the vapor-phase conversion of MoF5 and SiH2I2 into MoF4I and SiH2FI by exchange of ligands was studied in ωB97X-D3(BJ), where its Mo-I distance (new bond, first product) equals 2.54 angstrom, its Mayer bond order of the first product's new molybdenum–iodine bond equals 1.31, its Hirshfeld partial charge on the Mo atom of the first product equals 0.90 e, its length of the newly formed Si–F bond in the second product equals 1.60 angstrom, its second-product Mayer bond order for the newly created Si–F bond equals 1.11 and its q_Hirshfeld(Si) in product 2 equals 0.39 e. the gas-phase ligand exchange MoO2(acac)2 + SiH2I2 → MoO2(acac)I + SiH2IOC(CH3)(CHC(CH3)(O)) (acac: acetylacetonate) was studied in ωB97X-D3(BJ), where its Mo-I distance (new bond, first product) equals 2.65 angstrom, its Mayer bond order of the first product's new molybdenum–iodine bond equals 1.09, its Hirshfeld partial charge on the Mo atom of the first product equals 0.87 e, its length of the newly formed Si–O bond in the second product equals 1.72 angstrom, its second-product Mayer bond order for the newly created Si–O bond equals 1.44 and its q_Hirshfeld(Si) in product 2 equals 0.33 e.